## IrRhIn₂ (110) surface [Fm-3m, cubic], 6.8 Å thick
DFT (PBEsol) results
remark: doubtful
density of states within about 0.2 eV of the Fermi level: 0.597 states/eV per atom

## ZrAgAl (001) surface [Cmcm, orthorhombic], 10.8 Å thick
r²SCAN+SOC results
density of states within about 0.2 eV of the Fermi level: 0.609 states/eV per atom